Crystal	Functional	Remark	Result
δ-Ni₂Si(100) on cubic antiperovskite K₃AuO(100)	r²SCAN+rVV10	this method failed a lab check: work of separation	separation work 1.83 J m-2
4H SiC(0001)A on trigonal MgO₂H₂(0001)	r²SCAN+rVV10	-	separation work 0.23 J m-2; shortest film–substrate distance 2.30 Å; potential step due to the interface dipole 0.71 eV
tetragonal MgSiAs₂(001) on chalcopyrite MgGeAs₂(001), lattice match 2	r²SCAN+rVV10	-	separation work 1.99 J m-2; interface dipole barrier 0.06 eV
hexagonal CuS(0001) on cubic CdS(110)	r²SCAN+rVV10	this method failed a lab check: work of separation	separation work 0.41 J m-2
monoclinic Ga₂O₃(100) on orthorhombic Zn₂SnO₄(001) [spinel (100)]	r²SCAN+rVV10	-	separation work 2.06 J m-2; potential step due to the interface dipole 0.46 eV
P4mm BaTiO3(100) on F-43m ZnS(110)	r²SCAN+rVV10	-	separation work 0.75 J m-2; potential step due to the interface dipole -0.64 eV
Li(110) on HfC(110) (rock salt structure)	r²SCAN+rVV10	-	ideal work of separation (W_sep) 2.49 J m-2; metal–substrate work of adhesion Wa (not exceeding 2σ_metal) 1.10 J m-2; contact angle (CA) 0 °
half-Heusler YPtSb(110) on tetragonal Pb₂ZrTiO₆(100) [perovskite (110)]	r²SCAN+rVV10	-	separation work 1.56 J m-2; potential step due to the interface dipole 1.07 eV
tetragonal ZrO₂(001) on cubic MgAl₂O₄(100)	r²SCAN+rVV10	-	separation work 2.14 J m-2; potential step due to the interface dipole 0.80 eV
monoclinic AlGa₃N₄(010) [wurtzite (11-20)] on trigonal GeO₂(10-10)	r²SCAN+rVV10	-	separation work 2.34 J m-2; potential step due to the interface dipole -1.87 eV
tetragonal NbP(001) on hexagonal GaN(10-10)	r²SCAN+rVV10	this method failed a lab check: work of separation	separation work 1.48 J m-2
monoclinic Co₂Al₉(101) on hexagonal WS₂(0001)	r²SCAN+rVV10	this method failed a lab check: work of separation	separation work 0.72 J m-2
orthorhombic BaAu₂P₄(001) on tetragonal ZrO₂(100)	r²SCAN+rVV10	-	separation work 0.85 J m-2; shortest film–substrate distance 2.61 Å; potential step due to the interface dipole -0.94 eV
tetragonal NbP(001) on orthorhombic Ag₃PSe₄(010)	r²SCAN+rVV10	this method failed a lab check: work of separation	separation work 1.42 J m-2
rhombohedral Ba₂BiSbO₆(01-12) on tetragonal PbF₄(001)	r²SCAN+rVV10	-	separation work 2.32 J m-2; shortest film–substrate distance 2.58 Å
tetragonal NbAs(001) on cubic Cu₃VS₄(100)	r²SCAN+rVV10	this method failed a lab check: work of separation	separation work 0.35 J m-2
tetragonal Ta₄N₅(001) on tetragonal NbAs(001)	r²SCAN+rVV10	the work of separation and contact potential missed their lab checks	separation work 1.51 J m-2; ΔΦ (Ta₄N₅ relative to NbAs) -1.59 eV
Sb(0001) deposited on lithium niobate-structured LiTaO₃(11−20)	r²SCAN+rVV10	this method failed a lab check: a work of adhesion's change between two substrates	ideal work of separation (W_sep) 0.22 J m-2; metal–substrate work of adhesion Wa (not exceeding 2σ_metal) 0.22 J m-2
tetragonal Cu₂WS₄(001) on cubic Cu₃NbSe₄(100)	r²SCAN+rVV10	-	separation work 0.46 J m-2; potential step due to the interface dipole -1.09 eV
cubic MgAu(110) on cubic Cu₃NbS₄(110)	r²SCAN+rVV10	this method failed a lab check: work of separation	separation work 0.79 J m-2
tetragonal NbAs(001) on cubic ErAuSn(100)	r²SCAN+rVV10	this method failed a lab check: work of separation	separation work 1.12 J m-2
cubic NiAl(110) on rhombohedral LaSb₅O₁₂(10-14)	r²SCAN+rVV10	this method failed a lab check: work of separation	separation work 2.03 J m-2
orthorhombic CaBr₂(110) on cubic SiC₂N₄(110)	r²SCAN+rVV10	-	separation work 0.10 J m-2; shortest film–substrate distance 3.36 Å; potential step due to the interface dipole 0.10 eV
cubic SrMnO₃(110) on cubic CsH(110)	r²SCAN+rVV10	-	separation work 0.55 J m-2
P41212 MgAs4(100) on P-43m Cu3NbS4(110)	r²SCAN+rVV10	-	separation work 0.54 J m-2; potential step due to the interface dipole -1.98 eV
Pd(111) on SiO2(111) (α-cristobalite structure)	r²SCAN+rVV10	this method failed a lab check: a work of adhesion's change between two substrates	ideal work of separation (W_sep) 0.34 J m-2; metal–substrate work of adhesion Wa (not exceeding 2σ_metal) 0.34 J m-2
SiO₂(101) (P4₁2₁2) on rhombohedral ZnPtF₆(01-12)	r²SCAN+rVV10	-	separation work 1.42 J m-2; potential step due to the interface dipole -1.23 eV
tetragonal HfO₂(001) on orthorhombic SrBi₂Ta₂O₉(100)	r²SCAN+rVV10	-	separation work 1.72 J m-2
hexagonal CuS(0001) on cubic YSb(100)	r²SCAN+rVV10	-	separation work 0.93 J m-2; shortest film–substrate distance 2.60 Å; ΔΦ (CuS relative to YSb) 1.16 eV
tetragonal YB₄(001) on tetragonal NbP(001)	r²SCAN+rVV10	the work of separation and contact potential missed their lab checks	separation work 2.84 J m-2; ΔΦ (YB₄ relative to NbP) 0.07 eV
scheelite-type SrZnF₄(112) on SiO₂(110) (I-42d)	r²SCAN+rVV10	-	separation work 0.62 J m-2; potential step due to the interface dipole 0.28 eV
I41md NbAs(001) on F-43m CdS(110)	r²SCAN+rVV10	this method failed a lab check: work of separation	separation work 0.47 J m-2